Computed values

crystal & space group & method & transverse sound velocity v_t of the polycrystalline aggregate [km/s] & θ_D from the mean sound velocity [K] \\
\hline
Al4CoPt2 & #123 & HSE & 2.849 & 384.6 \\